monoclinic HfO2 (P2_1/c), lanthanum dopant on a hafnium site paired with a hydrogen interstitial defect, charge 0, atom: Hf with 7 O at 2.05 to 2.18 Å, 2.7 Å from the defect / DFT-r2SCAN / QTAIM atomic charge of Hf in the ground state: 2.65 e / Bader charge difference Δq of Hf (defective minus pristine crystal): 0.00 e